{"compound": "orthorhombic Sn2CSi5", "space_group": "Cmm2, no. 35", "method": "PET-OMat-S (machine-learned potential)", "remark": "without LO-TO splitting", "ω_max(Γ) [1/cm]": 565}